Simulation summary

1. an extra S atom in amorphous Ti35Si22N43, in one cell, at the most stable site, with nearby atoms Ti 2.42, Ti 2.45, Ti 2.49, Ti 2.59 Å away, without zero-point energy: PBEsol on rescaled r²SCAN geometries (remark: not checked against measurements; a site's energy may be too low, if the glass itself settled; a most stable site has a host atom moved to another place, and a lower one may have been missed; a learned potential made the glass) solution energy per atom at the most stable site relative to triplet S₂ gas -1.76 eV
2. short-circuited Mo(110)/Pca2_1-HfO₂(001)/Mo(110) heterostructure, 8 cation planes thick, bcc Mo strained to fit the film, abrupt single-domain model, polarization counted from cubic fluorite, with 1 O removed for each outermost cation at its top interface, at the top electrode: r²SCAN+rVV10 (remark: this method missed its lab check; includes any change in the interface's bonding) change in electron Schottky barrier height on polarization reversal (P away from minus toward the electrode) 1.03 eV, effective screening length 0.088 angstrom
3. single Mg adatom at an A step (with a square microfacet) of Ir(111): r²SCAN+rVV10 (remark: this method missed its lab check on metal adatoms) E_ads at the step foot (vs. free atom, negative = bound) -4.187 eV
4. clean Ag(111), ordered monolayer of the phosphonic acid C6H7O3P (R-PO(OH)2 → RPO3H* + ½ H2, R = phenyl), 3.47 molecules/nm², 1 per cell: BEEF-vdW on rev-vdW-DF2 geometries (remark: this kind of calculation missed its lab check; such changes were mostly too negative) work function change upon coating -0.52 eV
5. surface step AlH₃(N(CH₃)₃)* → N(CH₃)₃* + AlH₃* on O-precovered Mo(110) (10.7 O per nm²), A = 1.12 nm²: harmonic transition-state theory on r²SCAN+rVV10//rev-vdW-DF2 (remark: the same calculation in rev-vdW-DF2 missed its lab check on clean surfaces' barriers; the layer has a lower arrangement that the search missed; the layer rearranges into a higher form than its reference, and a lower one may exist; only an estimate, as no saddle converged; may be too fast, as any rise to the separated fragments isn't counted; further bonds break past the saddle) log₁₀ of the reaction probability per gas-surface collision at 300 °C, without blocking by the layer 0.0
6. V2AlC (P63/mmc), Cl trapped at a vacancy of C: RPBE on rescaled r²SCAN geometries (remark: not checked against measurements) log10 of the vacancy-to-host-atom ratio at which half of the chlorine is trapped at 100 °C -24.2, log10 of the vacancy-to-host-atom ratio at which half of the chlorine is trapped at 400 °C -13.6, log10 of the vacancy-to-host-atom ratio at which half of the chlorine is trapped at 800 °C -8.6
7. single Nb atom inserted into an amorphous SiN:H network with 20 at.% H, lowest-energy site per supercell, averaged over supercells: r²SCAN+rVV10 on r²SCAN geometries (remark: not checked against measurements; the glass is a bond-switching model; the guest binds to a flaw of the glass in some cells; inside a band) (4+/3+) defect level above the top of the valence band -0.29 eV
8. initially clean TiN(100) in which N is replaced by 2 O, 11.2 per square nanometre, recoil ejection of TiO from the surface, outward normal recoil on the TiO moiety as a whole, bridging ligands shared with neighbours included, surface coordination 4 Ti-O/2 O-Ti, Ti 0.44 Å down from the highest atom, 0.71 nm² surface cell, 0 K: r²SCAN molecular dynamics (remark: not checked against measurements; the threshold for a recoil of one of its atoms alone could be quite different) recoil energy threshold 10.8 eV, threshold recoil energy divided by the unrelaxed removal energy 0.96
9. layered hexagonal (held flat) Zn0.67Mg0.33O with Se on 8.33% of the anion sites, stress-free, one quasi-random Zn32Mg16O44Se4 cell: HSE06 on r²SCAN+rVV10 geometries (remark: not checked against measurements) energy relative to the wurtzite-type (B4) structure 125.8 meV per formula unit
10. amorphous organosilicate dielectric (SiCOH) averaging 0.33 methyl groups per silicon atom (simulated as Si₃₀C₁₀O₅₅H₃₀), reaction Si-O + HBr → Si-Br + H-O of one molecule with one Si-O bond, at one 1.63 Å bond selected for a low product energy, attacked Si coordinated by 3 O and 1 C, leaving O by 2 Si, Si–O–Si angle 151°: r²SCAN+rVV10 (remark: barely checked against measurements; the glass is a bond-switching model; probably about 0.2 eV too low, to judge by coupled cluster on molecules) reaction barrier measured from the free molecule and the empty glass 1.00 eV, transition-state energy above the molecule's lowest state beside the bond 0.94 eV
11. bare C-type In₂O₃(111), band of the antisymmetric Mo-O stretch of O bonded to In and Mo (2 modes per cell) at the reacting site after the step MoO2Cl2 → MoO2Cl* + Cl*, simulation cell of 1.8 nm²: r²SCAN+rVV10 (remark: other bonds also changed, which the equation doesn't show; noisy force constants; the product may have lower forms) Cartesian IFC between the bonded atoms in the bond direction 38.7 eV/Å²
12. amorphous In-Zn-O with In:Zn = 2:1, In atom (neighbours O at 2.16, 2.23, 2.23, 2.27 and 2.31 Å; H at 1.86 Å; nearest metal Zn at 3.19 Å; 1.86 Å from the defect) at an O vacancy holding two H (charge +2; as one H on metal and a hydroxyl; the missing O was bonded to 2 In and 2 Zn; nearest metals Zn at 2.2 Å, In at 2.2 Å, Zn at 2.3 Å, In at 2.6 Å and In at 2.9 Å): LAK ΔSCF on r²SCAN geometries (remark: not checked against measurements; a learned potential made the glass; includes a lasting rearrangement of the glass; without the cell's charged background, about 0.2 eV higher per unit of positive charge) ΔE_B(In 3d) with respect to the pristine-film In average -0.16 eV
13. solid CuBr (F-43m), etch reaction CuBr(s) + 2 CO(g) → CuBr(CO)2(g): RPBE//r²SCAN+rVV10 (remark: only r2SCAN+rVV10 has a lab check's verdict) energy change of the overall reaction per etched atom -0.79 eV
14. pristine MgO(100), ordered monolayer of the phosphonic acid C6H7O3P (R-PO(OH)2 → RPO3H* + H*, R = phenyl, H* on a surface anion), 4.55 molecules/nm², 2 per cell: optB88-vdW on rev-vdW-DF2 geometries (remark: not checked against measurements; protons moved, so the layer isn't quite the equation's product; the molecules pull a cation off the surface, and may etch it) average reaction energy per adsorbate (uncoated surface and gas as reference, negative = favourable) -3.20 eV
15. monoclinic (P21/c) ZrO2 with Al on 6.25% of the cation sites and H on 3.12% of the anion sites, stress-free, one quasi-random Zr30Al2O62H2 cell: r²SCAN+rVV10 (remark: not checked against measurements) calculated E_gap (counting any defect levels) 3.96 eV
16. Ni(CO)4 adsorbed on Al/Ni-terminated NiAl(110) precovered with 4.3 C2H5 per nm², 0.94 nm² cell: rev-vdW-DF2 (remark: the layer rearranges into a higher form than its reference, and a lower one may exist) minimum Ni(ads)-Ni(surf) bond distance 2.54 angstrom, nearest surface Al distance from adsorbate Ni 2.65 angstrom, nearest surface Ni distance from adsorbate C 1.79 angstrom, longest Ni-C bond length in the adsorbate 2.20 angstrom, longest C-O bond length in the adsorbate 1.18 angstrom
17. amorphous In-Ga oxide (In:Ga = 1:2), O atom (bonded to 2 In and 2 Ga at 1.91 to 2.48 Å), defect-free, quenched sample 4: r2SCAN (remark: such values missed their lab check; a learned potential made the glass) ¹⁷O quadrupole coupling constant (C_Q) 3.33 MHz, asymmetry η_Q of the quadrupole coupling tensor 0.52
18. clean Ru(0001), Co atom (bonded to 10 C) of intact adsorbed CoCp2, θ = 0.99 nm⁻²: PBEsol ΔSCF on r²SCAN+rVV10 geometries (remark: not checked against measurements; may be in another magnetic state; less sure for a transition metal in a compound) core-level Co 2p3/2 binding-energy shift (relative to Co bonded to 7 C in gaseous CoCp(CO)2, after adding the adsorbate-free surface's work function) -2.97 eV
19. splitting of adsorbed Al(acac)(CH₃) into Al(acac)* and CH₃* on the (111) surface of platinum, acac: acetylacetonate: rev-vdW-DF2 (remark: this method missed its lab check) intrinsic activation energy of the surface step, from the adsorbed reactant 0.11 eV
20. attack of two HF molecules in water that cleaves the Zr–O bond of Zr(OH)₃-OZr(OH)₃ (a molecular model of ZrO₂), 3 additional explicit water molecules, 1 M preassociated etchant, incoming ligand binds to the metal first: PBE0-D3(BJ)/SMD//B3LYP-D4 (remark: this method missed its lab check; the vibrations don't confirm a saddle; includes the metal's uptake of water; the metal may hold too few waters; forms with a further bridge, which can be much lower, were left out) G(TS2) − G(separated reactants) for H transfer at 25 °C -80.4 kJ mol⁻¹
21. the reaction CHCCC* → CCCC* + H* on Sc/Si-terminated ScSi(010) (axes c < a < b): r²SCAN+rVV10//rev-vdW-DF2 (remark: the same calculation in rev-vdW-DF2 missed its lab check) intrinsic activation energy of the surface step, from the adsorbed reactant 1.28 eV
22. Si(100)-(2×1), with one H on each dimer atom, band of the C-C stretch of CH3 bonded to C (mixed with the symmetric N-C stretch of CH2 bonded to C and N; the 2nd highest in wavenumber of 3 such; one mode per cell) at the reacting site after the step Si-H* + Hf(NEt2)4 → Si-Hf(NEt2)3* + HNEt2, 1.2 nm² cell: r²SCAN+rVV10 (remark: not checked against measurements; the product may have lower forms) IR intensity per cell from the dynamic dipole normal to the surface 0.0 km/mol
23. amorphous W₄N with one W atom replaced by B, site-averaged: r2SCAN (remark: a learned potential made the glass) Bader charge of B -0.65 e, Bader volume of B 10.2 Å3, m_B 0 μB, nearest-neighbour distance from B 2.06 angstrom
24. Co (No. 194), close-packed steps (A and B in turn) on the (0001) surface, one-layer steps of two kinds in turn on the unreconstructed vicinal (011̄4), 4.2 Å terraces, for the Co atom having 10 neighbours within 2.92 Å: PBEsol displacement u_⊥ from the bulk lattice site (normal to the vicinal plane, positive outwards) 0.05 angstrom, mean bond strain with respect to the bulk crystal -0.3 %, ε_d − E_F (occupied states only) -2.10 eV, atomic moment μ_at 1.67 μB